First-principles data

crystal, system, functional, remark, result
clean Si(001)-(2×1) apart from the reaction site, "reaction AsH* → As* + H* (decomposition of an adsorbed fragment; the group's H moves to a surface Si atom that is two bonds from its site) bridging the two atoms of one dimer (Si and Si), 2.36 nm² surface cell", r2SCAN+rVV10, this method missed its lab check on barriers; a spin crossing wasn't calculated; the path was followed in a higher electronic state, reaction barrier 0.64 eV
β-Si3N4(10-10) with surface group densities of 4.5 nm⁻² for NH2 and 4.5 nm⁻² for NH, "etch step (*N)Si(OH)3 + H2O(g) → *NH + Si(OH)4(g) (H2O breaking the last Si-N back bond; once the site has reacted with 2 H2O; the site also has a dative bond to *NH2), 1.32 nm² surface cell", HSE06-D3(BJ)//r2SCAN+rVV10, r2SCAN+rVV10 missed its lab check on barriers; a barrierless path may exist; a higher saddle may lie on the way; a lower path may exist, "forward barrier from the adsorbed state 1.26 eV; transition-state energy minus the sum of the isolated reactant energies 0.56 eV; backward activation energy E_a,b (adsorbed products as reference) 2.06 eV; overall activation barrier including desorption (largest uphill energy difference from any state to a later one) 1.44 eV"